Simulation summary

formula	symmetry	case	theory	remark	result
Sb₈Se₃	C2/m	-	LDA	-	density of states N(E) averaged over approximately EF ± 0.4 eV 0.167 states/eV per atom
calcium metal	-	slab model of the (0001) surface, approx. thickness 13 Å, Sr instead of the outermost Ca	HSE06	-	density of states N(E) averaged over approximately EF ± 0.2 eV 0.904 states/eV per atom
TiTaSb	I4/mmm	(100)-oriented surface, 6.0 Å thick film	r²SCAN	-	workfunction 4.24 eV
Cu₂CdSnTe₄	I-42m	Mn incorporated on the Cu sublattice, 25% Mn doping	PBEsol	doubtful: the moment doesn't fit the electron count, so bands are partly filled on this k-mesh	calculated ε(lowest unoccupied) − ε(highest occupied) 0.000 eV
MgZr₃Ti₂	P4/mmm	(110)-oriented surface, 4.3 Å thick film	r²SCAN	-	surface energy γ 1.44 J m-2
K₂TlVSe₄	I-42m	-	OFR2	-	calculated smallest direct gap 1.387 eV
TiMoAl2	Imm2	(010) surface, 12.6 Å film	optB88-vdW	-	workfunction 4.40 eV
V₁₂Cr₂FeRu	I4/mmm	-	PET-OMat-S (machine-learned potential)	-	cell volume per atom 12.9 Å³/atom